First-principles data

a 4-atom Pt cluster on Si(111), with one CH3 on each top Si atom, lowest form found, unreacted with the surface by r2SCAN+rVV10 (remark: this method missed its lab check; rests on an intact structure that is metastable against reacting with the surface) => energy per atom relative to the bulk metal 2.85 eV, binding energy per atom against free atoms (positive if bound) 3.26 eV, energy to split into adsorbed clusters of 2 and 2 atoms 3.52 eV
iridium cluster (n = 4) on a bare TiN(111) substrate with an titanium-terminated surface, most stable configuration found, no reaction with the surface by r2SCAN+rVV10 (remark: this method missed its lab check; a larger cell may hold a lower, longer shape; the slab's magnetism may be an artefact) => energy per atom relative to the bulk metal -0.43 eV, binding energy per atom against free atoms (positive if bound) 8.01 eV, energy to split into adsorbed clusters of 2 and 2 atoms 0.47 eV